DFT results

compound  symmetry  theory  remark  result
KVBr5Cl  Imm2  DFT (r2SCAN)  doubtful  hole effective mass (harmonic mean over directions) 1.432 m_e
Mg2Zn4S2TeSe3  C2  DFT-LDA  -  hole effective mass (harmonic mean over directions) 0.340 m_e; excess enthalpy over a mechanical mixture of Imm2 MgZn2SSe2 and Imm2 MgZn2STe2 -0.021 meV per atom
CaHgO2  P63/mmc  rVV10  -  hole effective mass (harmonic mean over directions) 1.231 m_e
CaMg5P4  P-3m1  DFT (r2SCAN)  -  hole effective mass (harmonic mean over directions) 0.362 m_e
AgMg2InO4  I-42m  WC  doubtful  hole effective mass (harmonic mean over directions) 2.160 m_e
PbZn4Te2Se3  Cm  rev-vdW-DF2  -  hole effective mass (harmonic mean over directions) 0.784 m_e
Fr2PbCl4  I4/mmm  DFT (PBEsol)  -  hole effective mass (harmonic mean over directions) 0.330 m_e; VRH shear modulus G 6.86 GPa; polycrystalline Young's modulus (Hill) 18.32 GPa; C11 43.20 GPa; C12 4.47 GPa
La4Se3SAt4  Cm  DFT-LDA  -  hole effective mass (harmonic mean over directions) 0.588 m_e
SnPbSi2O8  Cmmm  DFT-LDA  -  hole effective mass (harmonic mean over directions) 1.427 m_e
Sn2TiS3Se3  P3m1  r2SCAN+D3(BJ)  -  hole effective mass (harmonic mean over directions) 0.220 m_e
Cd2ZrO4  Pbam  DFT (r2SCAN)  doubtful  hole effective mass (harmonic mean over directions) 1.250 m_e
Sr2CaSe3  P-3m1  OFR2  -  hole effective mass (harmonic mean over directions) 0.441 m_e
Cd3Hg3S2Se4  P1  DFT (r2SCAN)  doubtful: the gap is so narrow that the bands may be inverted  hole effective mass (harmonic mean over directions) 0.096 m_e
Bi2STeI2  P3m1  optPBE-vdW  -  hole effective mass (harmonic mean over directions) 0.918 m_e; VRH shear modulus G 9.19 GPa; polycrystalline Young's modulus (Hill) 23.56 GPa; C11 44.82 GPa; C12 17.35 GPa
stannite Ag2ZnGeS4  -  DFT-LDA  -  hole effective mass (harmonic mean over directions) 0.226 m_e
BaScGeF  P4/nmm  DFT (PBEsol)  doubtful  hole effective mass (harmonic mean over directions) 0.973 m_e